When AlClI2(ads) → AlI2(ads) + Cl(ads) on Al/Cu-terminated θ-CuAl2(101) is calculated with harmonic transition-state theory on RPBE//rev-vdW-DF2, the log10 of the rate constant of the forward reaction in s⁻¹ at 200 °C is 10.5, the log10 of the rate constant of the forward reaction in s⁻¹ at 300 °C is 10.9, the log10 of the rate constant of the forward reaction in s⁻¹ at 400 °C is 11.1, the log₁₀(k_−1/s⁻¹), reverse step, per site with θ = 1 for each reacting adsorbate, T = 300 °C is 11.4 and the log10 γ at 300 °C, γ = reaction probability per gas-surface collision is 0.0.
When the Zn interstitial in ordered Ga0.25Al0.75P (space group #215) (alloy with ordered site occupancies) is calculated with DFT-HSE06 (remark: a further charge may be stable; a lower state may be missing; this method missed its lab check), the most positive stable charge state is 2 e.